{"formula": "VSe", "sg": "P-6m2", "xc": "r²SCAN", "B0 [GPa]": 144}
{"formula": "AcScTeO6", "sg": "P312", "xc": "PBEsol+D3(BJ)", "B0 [GPa]": 129}
{"formula": "Co4AlSi3", "sg": "Im-3m", "xc": "PET-OMat-S (machine-learned potential)", "B0 [GPa]": 190}
{"formula": "Y2VFeO2Se4", "sg": "C2/m", "xc": "PBEsol", "B0 [GPa]": 104}